Calculated properties

Within rev-vdW-DF2, LaZrNi2Ge2 (11-20) in P-3m1 (4.2 Å film) is found to have a density of states within about 0.2 eV of the Fermi energy of 1.017 states/eV per atom.
Within AM05, V3W2Mo3 (100) in Immm (6.1 Å film) is found to have a density of states within about 0.2 eV of the Fermi energy of 1.045 states/eV per atom.
SrCaAg (100) in I4mm (9.5 Å film) was studied in HSE06, where its density of states within about 0.2 eV of the Fermi energy equals 0.640 states/eV per atom.
SrPtGa3 (100) in I4mm (10.9 Å film) was studied in r2SCAN (remark: doubtful), where its density of states within about 0.2 eV of the Fermi energy equals 0.453 states/eV per atom.
Ti3Mo2Zn (101) in P4/mmm (6.0 Å film) was studied in r²SCAN+SOC (remark: doubtful: the average over energy may be far from the value at the Fermi level itself, and can even change the other way), where its density of states within about 0.2 eV of the Fermi energy equals 1.081 states/eV per atom.
ZrAuGe2 in P4/nmm was studied in PBEsol, where its density of states within about 0.2 eV of the Fermi energy equals 0.418 states/eV per atom, its arithmetic mean of the Voigt and Reuss shear moduli equals 59.17 GPa, its Hill-averaged Young's modulus equals 154.1 GPa, its single-crystal elastic constant C11 equals 194.3 GPa, its single-crystal elastic constant C12 equals 115.8 GPa and its single-crystal elastic constant C13 equals 93.15 GPa.
LaZr2Sn in Cmcm was studied in r2SCAN, where its density of states within about 0.2 eV of the Fermi energy equals 1.027 states/eV per atom.
Within r2SCAN, orthorhombic SrNbO3 (100) (5.7 Å film) (remark: doubtful) is found to have a density of states within about 0.2 eV of the Fermi energy of 0.394 states/eV per atom.
Within mBEEF, a film, in (100) orientation, of Ta4WC5 (about 14 Å thick ({211} on the underlying cubic axes), with Hf for the outermost Ta) is found to have a density of states within about 0.2 eV of the Fermi energy of 0.333 states/eV per atom.
SrZn3 in R-3m was studied in r²SCAN+SOC, where its density of states within about 0.2 eV of the Fermi energy equals 0.434 states/eV per atom and its mean carrier speed at the Fermi energy equals 7.230 10⁵ m/s.
Within r2SCAN, Hf6NiSe2 (10-10) in P-62m (6.3 Å film) is found to have a density of states within about 0.2 eV of the Fermi energy of 1.118 states/eV per atom.
A sheet of VSnSe4 in C2/m (2 layers) was studied in EV93, where its density of states within about 0.2 eV of the Fermi energy equals 0.388 states/eV per atom, its DOS spin polarization near E_F equals 77.78 % and its maximum local spin moment equals 1.285 μ_B.
Within PBEsol, V2ZnN (11-20) in R-3m (7.1 Å film) is found to have a density of states within about 0.2 eV of the Fermi energy of 0.739 states/eV per atom.
Within PBEsol, the (10-11) surface of dibarium nitride (Ba2N) in R-3m (10.1 Å film) is found to have a density of states within about 0.2 eV of the Fermi energy of 0.550 states/eV per atom.
TiTaNbRh (110) in F-43m (4.5 Å film) was studied in PBEsol (remark: doubtful), where its density of states within about 0.2 eV of the Fermi energy equals 0.878 states/eV per atom.
Within r²SCAN+rVV10, ordered TiNiGe0.5Si0.5 (010) in Pmc21 (7.0 Å film) is found to have a density of states within about 0.2 eV of the Fermi energy of 0.956 states/eV per atom.
Within LDA, Mg3NiIn3Ge2 (10-10) in P-62m (12.5 Å film) is found to have a density of states within about 0.2 eV of the Fermi energy of 0.343 states/eV per atom.
Within r2SCAN, Zr2RuGe2 (100) in P4/mbm (9.7 Å film) is found to have a density of states within about 0.2 eV of the Fermi energy of 0.663 states/eV per atom.
HfTi2Al2 (100) in P4/mbm (11.1 Å film) was studied in r²SCAN+SOC, where its density of states within about 0.2 eV of the Fermi energy equals 1.043 states/eV per atom.
Within PBEsol, Ga4N3As in Cm is found to have a density of states within about 0.2 eV of the Fermi energy of 0.081 states/eV per atom.
Within HSE06, Sr2PtZn in P21/m is found to have a density of states within about 0.2 eV of the Fermi energy of 0.437 states/eV per atom.
Within vdW-DF-cx, TiNb in P4/mmm is found to have a density of states within about 0.2 eV of the Fermi energy of 1.513 states/eV per atom and a mean carrier speed at the Fermi energy of 4.072 10⁵ m/s.
Within rMS-RPBEl, BaRhIn2 (001) in Cmcm (16.0 Å film) is found to have a density of states within about 0.2 eV of the Fermi energy of 0.593 states/eV per atom.
A film, in (10-10) orientation, of Nb2IrAl3 (about 9 Å thick (on the ordered crystal's own axes), with Co for the outermost Al) was studied in HSE06, where its density of states within about 0.2 eV of the Fermi energy equals 0.306 states/eV per atom, its DOS spin polarization near E_F equals -6.70 % and its maximum local spin moment equals 2.236 μ_B.